First-principles data

Task: estimate the PBE+rVV10L result for a (0 0 1)-oriented Zr2MgO5 surface in Cmcm (10.4 Å film).
Answer: ionization potential (IP) 5.37 eV

Q: What does revPBE give for Co2PtPdNi8 in Pm?
A: The magnetic moment per atom is 0.81 μ_B/atom.